Computed values

Crystal  Symmetry  Case  Method  Cleavage energy E$_{cl}$ [J m-2]
boron phosphide  P6$_{3}$/mmc, hexagonal  sheet, 2-layer  vdW-DF-C09  0.51
Pb$_{3}$SnO$_{4}$  Pm, monoclinic  sheet, 2-layer  SevenNet-l3i5+D3(BJ) (machine-learned potential)  0.45
WSSe  P-3m1  sheet, 1 layer  PET-OMat-S+D3(BJ) (machine-learned potential)  0.55
BiSbSe$_{3}$  R3m, rhombohedral  sheet, 3-layer  PBE+D3(BJ)  0.42
O1-nickel dioxide  P$\bar{3}$m1, trigonal  sheet, 3-layer  PBE+D3(BJ)  0.34
beta-GaSe  P63/mmc  sheet, 3 layers  PBE+D3(BJ)  0.30
MoSeTe  P$\bar{3}$m1, trigonal  sheet, 1 layer thick  r2SCAN+D3(BJ)  0.44
In2SeS  R3m  sheet, 3 layers  PBE+D3(BJ)  0.31
rhombohedral BiI3  R-3  sheet, 3 layers  MACE-MPA-0+D3(BJ) (machine-learned potential)  0.21
HfSSe  P2$_{1}$/m, monoclinic  sheet, 2-layer  r2SCAN+D3(BJ)  0.33
CdI2-type magnesium dichloride  -  sheet, 4-layer  rev-vdW-DF2  0.21
1T-TiSe2  P-3m1  sheet, 3 layers  PBE+D3(BJ)  0.61
Bi$_{2}$ScSbSe$_{2}$Te$_{4}$  Pm, monoclinic  sheet, 1 layer thick  SevenNet-0+D3(BJ) (machine-learned potential)  0.42
rhombohedral Bi2Se3  R-3m  sheet, 3 layers  PBE+D3(BJ)  0.41
titanium(IV) sulfide  P$\bar{3}$m1, trigonal  sheet, 2-layer  DFT (LDA)  0.38
Ga$_{2}$TeSe  P3m1, trigonal  sheet, 2-layer  MACE-MPA-0+D3(BJ) (machine-learned potential)  0.37